r²SCAN-D4/SMD//B3LYP-D4 with no outer waters predicts that aqueous complex formation ([Sr(H2O)9]^2+ + NO3^- = [Sr(NO3)(H2O)8]^+ + H2O) (ligand, in any protonation state: nitrate) (remark: the same calculation in ωB97M-V/SMD missed its lab check; the method's mean absolute error on like measurements is 8.8 log units) has a log10 of the binding constant at 25 °C of 0.3.
r²SCAN-D4/SMD//B3LYP-D4 with no outer waters predicts that the formation of [In(NH3)2(H2O)4]³⁺ from [In(NH3)(H2O)5]³⁺ and NH3 in water with loss of H2O (remark: the same calculation in ωB97M-V/SMD missed its lab check; the method's mean absolute error on like measurements is 8.8 log units) has a log10 of the binding constant at 25 °C of 6.4.
ωB97M-V/SMD//B3LYP-D4 with no outer waters predicts that the reaction [Ni(C3H4N2)(H2O)5]²⁺ + C3H4N2 ⇌ [Ni(C3H4N2)2(H2O)4]²⁺ + H2O in aqueous solution (ligand, in any protonation state: pyrazole) (remark: this method missed its lab check; the method's mean absolute error on like measurements is 8.1 log units) has a log10 of the binding constant at 25 °C of 2.4 and a standard Gibbs energy of reaction at 25 °C of -13.5 kJ/mol.
ωB97M-V/SMD//B3LYP-D4 with 12 explicit outer waters plus a DLPNO-CCSD(T) correction found without them gives the formation of [Ir(NH3)3(H2O)3]³⁺ from [Ir(NH3)2(H2O)4]³⁺ and NH3 in water with loss of H2O (remark: the same calculation in ωB97M-V/SMD missed its lab check; the method's mean absolute error on like measurements is 2.3 log units) a log10 of the binding constant at 25 °C of 12.7.
ωB97M-V/SMD//B3LYP-D4 with no outer waters predicts that the conversion of aqueous [Au(H2O)2]⁺ and C2H4NO2⁻ into dissolved [Au(C2H4NO2)(H2O)] plus H2O (ligand, in any protonation state: glycinate) (remark: this method missed its lab check; the method's mean absolute error on like measurements is 8.1 log units) has a log10 of the binding constant at 25 °C of 15.1 and a standard Gibbs energy of reaction at 25 °C of -86.4 kJ/mol.
PBE0-D3(BJ)/SMD//B3LYP-D4 with no outer waters gives the aqueous equilibrium [Fe(CN)4(H2O)2]²⁻ + CN⁻ ⇌ [Fe(CN)5(H2O)]³⁻ + H2O (ligand, in any protonation state: cyanide) (remark: the same calculation in ωB97M-V/SMD missed its lab check; the method's mean absolute error on like measurements is 8.8 log units; a species may have a lower form) a log10 of the binding constant at 25 °C of 11.8.
LC-ωPBE-D3(BJ)/SMD//B3LYP-D4 with no outer waters predicts that the conversion of [BiF(H2O)7]²⁺ to [BiF2(H2O)5]⁺ in water by uptake of one F⁻ ion and loss of 2 H2O (remark: the same calculation in ωB97M-V/SMD missed its lab check; the method's mean absolute error on like measurements is 8.8 log units) has a log10 of the binding constant at 25 °C of 19.7.
PBE0-D3(BJ)/SMD//B3LYP-D4 with no outer waters gives CH3S⁻ binding to [In(H2O)6]³⁺ in water (giving [In(CH3S)(H2O)5]²⁺ + H2O) (ligand, in any protonation state: methanethiolate) (remark: the same calculation in ωB97M-V/SMD missed its lab check; the method's mean absolute error on like measurements is 8.8 log units) a log10 of the binding constant at 25 °C of 27.0.
PBE0-D3(BJ)/SMD//B3LYP-D4 with no outer waters gives the aqueous equilibrium [Cu(H2O)4]⁺ + SO3²⁻ ⇌ [Cu(SO3)(H2O)]⁻ + 3 H2O (ligand, in any protonation state: sulfite) (remark: the same calculation in ωB97M-V/SMD missed its lab check; the method's mean absolute error on like measurements is 8.8 log units) a log10 of the binding constant at 25 °C of 16.8.
ωB97M-V/SMD//B3LYP-D4 with no outer waters gives the aqueous equilibrium [Fe(H2O)6]²⁺ + CN⁻ ⇌ [Fe(CN)(H2O)5]⁺ + H2O (ligand, in any protonation state: cyanide) (remark: this method missed its lab check; the method's mean absolute error on like measurements is 8.1 log units) a log10 of the binding constant at 25 °C of 9.3 and a standard Gibbs energy of reaction at 25 °C of -53.0 kJ/mol.
PBE0-D3(BJ)/SMD//B3LYP-D4 with 12 explicit outer waters predicts that the aqueous equilibrium [Sc(H2O)7]³⁺ + C2H4O7P2⁴⁻ ⇌ [Sc(C2H5O7P2)(OH)(H2O)3]⁻ + 3 H2O (ligand, in any protonation state: 1-hydroxyethane-1,1-diphosphonate) (remark: the same calculation in ωB97M-V/SMD missed its lab check; the method's mean absolute error on like measurements is 2.2 log units) has a log10 of the binding constant at 25 °C of 26.4.
ωB97M-V/SMD//B3LYP-D4 with 12 explicit outer waters plus a DLPNO-CCSD(T) correction found without them gives the reaction [Cu(H2O)4]⁺ + C3H3N2⁻ ⇌ [Cu(C3H4N2)(OH)] + 3 H2O in aqueous solution (ligand, in any protonation state: pyrazole) (remark: the same calculation in ωB97M-V/SMD missed its lab check; the method's mean absolute error on like measurements is 2.3 log units) a log10 of the binding constant at 25 °C of 14.9.
ωB97M-V/C-PCM//B3LYP-D4 with no outer waters gives CHN4⁻ binding to [In(H2O)6]³⁺ in water (giving [In(CHN4)(H2O)5]²⁺ + H2O) (ligand, in any protonation state: tetrazolate) (remark: the same calculation in ωB97M-V/SMD missed its lab check) a log10 of the binding constant at 25 °C of 13.8.
PBE0-D3(BJ)/SMD//B3LYP-D4 with 12 explicit outer waters gives the aqueous ligand substitution [CoF4(H2O)2]⁻ + F⁻ → [CoF5(H2O)]²⁻ + H2O (remark: the same calculation in ωB97M-V/SMD missed its lab check; the method's mean absolute error on like measurements is 2.2 log units; a species may have a lower form) a log10 of the binding constant at 25 °C of -2.8.
ωB97M-V/SMD//B3LYP-D4 with 12 explicit outer waters gives the aqueous equilibrium [Zn(H2O)6]²⁺ + H3SiO4⁻ ⇌ [Zn(H3SiO4)(H2O)5]⁺ + H2O (ligand, in any protonation state: silicate) (remark: this method missed its lab check; the method's mean absolute error on like measurements is 1.8 log units) a log10 of the binding constant at 25 °C of 3.3 and a standard Gibbs energy of reaction at 25 °C of -19.0 kJ/mol.
ωB97M-V/C-PCM//B3LYP-D4 with no outer waters gives the aqueous equilibrium [SnCl(H2O)5]³⁺ + Cl⁻ ⇌ [SnCl2(H2O)4]²⁺ + H2O (remark: the same calculation in ωB97M-V/SMD missed its lab check) a log10 of the binding constant at 25 °C of 22.2.